Simulation summary

Within r2SCAN+D3(BJ), neutral Se on the Te site (SeTe) (site 1 of 2) in ordered HfS$_{0.25}$Se$_{1.25}$Te$_{0.5}$ in P3m1 (36-atom cell, chemical potentials of the pure elements) is found to have a formation energy of -0.92 eV.

Within hybrid DFT (HSE06), a W substitutional on Au (WAu) in B11 TiAu (1 in every 16 substituted) (remark: doubtful: it includes the strain energy of another functional's geometry) is found to have a substitution energy of 2.55 eV.

Within hybrid DFT (HSE06), a neutral vacant Se site (VSe) (site 8 of 8) in ordered Cd$_{0.625}$Zn$_{0.375}$Se in Cm (32-atom host supercell) is found to have a calculated widest gap near the Fermi level of 1.782 eV and a calculated gap between filled and empty levels of 1.782 eV.

ordered Cs$_{0.5}$Rb$_{1.5}$Te$_{0.5}$S$_{0.5}$Se$_2$ in Cm was studied in MACE-MPA-0 (machine-learned potential), where its bulk modulus equals 13 GPa.

AuAsO$_4$ in C2/c was studied in DFT (r2SCAN), where its mean electron effective mass equals 2.02 m_e.

Within r2SCAN+rVV10, neutral Hf on the Pt site (HfPt) in HfPtS$_2$Se$_2$ in P$\bar{3}$m1 (24-atom cell, chemical potentials of the pure elements) is found to have a formation energy of -2.55 eV.

Within HISS, CaPdPtGe$_2$ in I$\bar{4}$m2 is found to have a density of states within about 0.4 eV of the Fermi level of 0.383 states/eV per atom.

MoRuGe$_4$ in P2$_1$/m was studied in PET-OMAD-S (machine-learned potential) (remark: without LO-TO splitting), where its highest zone-center phonon frequency equals 288 cm-1.

A Li substitutional on Cu (LiCu) in ZrCuSi in Pnma (1 in every 8 substituted) was studied in r2SCAN+SOC, where its density of states within about 0.4 eV of the Fermi level equals 0.414 states/eV per atom.

Within mBEEF, a Ti$_6$GaN(11$\bar{2}$0) slab in R$\bar{3}$ (film thickness 11.5 Å) is found to have a density of states within about 0.2 eV of the Fermi level of 1.109 states/eV per atom.

MgSc$_3$Ir$_2$ in P4/mmm was studied in rev-vdW-DF2 (remark: doubtful: it includes the strain energy of another functional's geometry), where its formation energy equals -0.73 eV/atom.

A two-dimensional crystal of HfSeH$_2$ in R$\bar{3}$m (2L) was studied in r2SCAN+rVV10, where its electron affinity equals 4.74 eV.

an α-NbPt$_3$(100) slab (film thickness 6.8 Å) was studied in DFT (LDA), where its calculated band gap equals 0.00 eV.

A Si substitutional on Ga (SiGa) in Ba$_2$GaSn$_6$ in Fm$\bar{3}$m (1 in every 4 substituted) was studied in DFT-PBEsol, where its substitution energy equals 0.72 eV.

The (110) surface of Sc5CoAg4 in P4/mmm (6.9 Å film) was studied in BEEF-vdW, where its density of states within about 0.2 eV of the Fermi level equals 1.078 states/eV per atom and its largest spin moment on one atom equals 0.544 μB.

An In substitutional on Mn (InMn) in θ-MnN (1 in every 16 substituted) was studied in DFT (r2SCAN), where its lattice constant a equals 3.005 Å, its lattice constant c equals 4.206 Å, its mean distance from the doped site to its 6 nearest neighbours equals 2.218 Å and its change in volume per atom equals 3.204 %.

Zr$_6$TiBi$_2$ in P$\bar{6}$2m was studied in PET-OMAD-S (machine-learned potential), where its formation energy equals -0.30 eV/atom.

In experiments on Cd0.8Zn0.2Te (alloy, F-43m), the optical gap is 1.57 eV (300 K, transmission cut-on energy, optical transmission). A Bi substitutional on Te (BiTe) (site 3 of 5) in ordered Cd$_{0.8}$Zn$_{0.2}$Te in Cm (1 in every 15 substituted) was studied in hybrid DFT (HSE06), where its calculated widest gap near the Fermi level equals 1.176 eV and its calculated gap between filled and empty levels equals 0.000 eV.

SrRh$_2$ in P6$_3$/mmc was studied in MACE-MPA-0 (machine-learned potential), where its volume equals 19.5 Å³/atom.

Within DFT (r2SCAN), a Ni substitutional on Mn (NiMn) (site 1 of 2) in Mn$_2$FeCoN$_4$ in I$\bar{4}$ (1 in every 8 substituted) is found to have a lattice constant a of 4.218 Å, a lattice constant c of 8.444 Å, a mean distance from the doped site to its 4 nearest neighbours of 1.891 Å and a change in volume per atom of 0.170 %.

an ordered Cd$_{0.4}$Hg$_{0.6}$S$_{0.2}$Te$_{0.8}$(010) slab in Cm (film thickness 6.8 Å) was studied in DFT (r2SCAN), where its surface energy equals 0.22 J/m2.

The (110) surface of NbRh5In4 in P4/mmm (8.6 Å film) was studied in DFT (r2SCAN), where its mean distance to the nearest neighbour equals 2.692 Å, its distance between the film's outermost nuclei equals 7.016 Å and its shortest distance between two atoms equals 2.580 Å.

An Au substitutional on Mg (AuMg) (site 4 of 5) in ordered Mg$_3$In$_{0.75}$Ga$_{0.25}$ in P4/mmm (1 in every 48 substituted) was studied in rev-vdW-DF2 (remark: doubtful: it includes the strain energy of another functional's geometry), where its substitution energy equals -0.81 eV.

Within DFT (r2SCAN), Cr$_2$Ir$_9$Ni in P4/mmm (remark: doubtful) is found to have a lattice constant a of 3.796 Å and a lattice constant c of 11.39 Å.